Calculated properties

We ran HSE on MgZr2Ge (P4/mmm) and found that its frequency of the lowest Γ-point optical mode (negative values denote imaginary frequencies) is 135.0 cm^-1.